1. hafnon (hafnium silicate), Si$_{\mathrm{Hf}}^{×}$, pure-element reservoirs, 36-atom supercell: SevenNet-l3i5+D3(BJ) (machine-learned potential) formation energy E$_{f}$ 7.0 eV
2. Y$_{2}$Co$_{2}$Sn (P2/m, #10): PBEsol+DMFT calculated E$_{gap}$ 0.0 eV
3. SrPdAuGa$_{2}$ (Cmme, #67), Pt$_{\mathrm{Pd}}$, site fraction 1/6: HSE06 hybrid DFT density of states N(E) averaged over approximately E$_{F}$ ± 0.4 eV 0.394 states/eV per atom
4. HfZrBi (Pnma), Mg substituting for Bi, 1 in 8: GGA-PBEsol ΔE$_{sub}$ 1.9 eV
5. ReB2-type tungsten diboride(10$\bar{1}$0) surface (P6$_{3}$/mmc, #194), 10.1 Å slab: GGA-PBEsol vacuum work function 4.5 eV
6. MnAu$_{4}$Ag(110) surface (P4/mmm, #123), 9.5 Å slab: r2SCAN meta-GGA (remark: not the ground state) nearest-neighbor distance averaged over all atoms 2.813 Å, z$_{max}$ − z$_{min}$ of the slab's atomic positions 7.397 Å, closest atom–atom distance 2.783 Å
7. FrInO$_{2}$(110) surface (I$\bar{4}$2d, #122), 11.2 Å slab: MS-PBEl (remark: doubtful: it includes the strain energy of another functional's geometry) surface energy 0.6 J/m2
8. ordered Hf$_{0.5}$Zr$_{0.5}$Ag (P4mm, #99): HSE06 hybrid DFT calculated E$_{gap}$ 0.0 eV
9. 4H-silicon carbide (P6$_{3}$mc, #186), Ag$_{\mathrm{Si}}$ (site 1 of 2), x_Ag = 2.78%: GGA-PBEsol (remark: doubtful: the moment doesn't fit the electron count, so bands are partly filled on this k-mesh) total spin moment m$_{s}$ of the cell 1.106 μ_B, maximum local spin moment 0.171 μ_B
10. Ag$_{2}$Zn$_{2}$TeO$_{6}$ (C2/m, #12): MACE-MPA-0 (machine-learned potential) lowest Γ-point phonon frequency excluding acoustic modes (imaginary reported as negative) 44.57 1/cm
11. In4GaB3Sb8 (P3m1): r2SCAN meta-GGA ρ$_{calc}$ 5.775 g/cm^3, nearest-neighbor distance averaged over all atoms 2.488 Å, a 8.441 Å, unit-cell parameter c 7.156 Å, mean bond length at the B site for 4-fold coordination 2.430 Å, mean bond length at the Ga site for 4-fold coordination 2.718 Å
12. SrAuAg$_{2}$ (R3m, #160): GGA-PBEsol lowest Γ-point phonon frequency excluding acoustic modes (imaginary reported as negative) 50.29 1/cm
13. La2PdAgGe2 (P-6m2), (11-20) surface, 8.8 Å film: GGA-PBEsol density of states N(E) averaged over approximately E$_{F}$ ± 0.2 eV 0.814 states/eV per atom
14. Hf$_{4}$SnSe$_{9}$Te (Cm, #8), sheet, 2 ML: optPBE-vdW electron affinity 5.5 eV
15. Ta$_{2}$Pt$_{9}$Ni (P4/mmm, #123), V$_{\mathrm{Pt}}^{×}$ (site 4 of 4), pure-element reservoirs, 24-atom supercell: r2SCAN meta-GGA formation energy E$_{f}$ 1.8 eV
16. NaAlPb$_{2}$O$_{6}$ (R3, #146), Pd$_{\mathrm{Na}}$, site fraction 1/4: GGA-PBEsol (remark: doubtful: the moment doesn't fit the electron count, so bands are partly filled on this k-mesh) calculated ε(lowest unoccupied) − ε(highest occupied) 0.000 eV, calculated largest eigenvalue gap in the neighborhood of the Fermi level 0.258 eV